Compound & Case & Method & Remark & Elastic constant C$_{11}$ [GPa] & Elastic constant C$_{12}$ [GPa] & Elastic constant C$_{13}$ [GPa] & Elastic constant C$_{33}$ [GPa] & Elastic constant C$_{44}$ [GPa] \\
\hline
wz-GaN:Mg,Zr with 8.33% Mg and 8.33% Zr as percentages of all cation sites & (0001) film at -2% biaxial strain, one quasi-random Ga40Mg4Zr4N48 cell, single domain & r²SCAN & not checked against measurements & 345 & 157 & 112 & 358 & 78 \\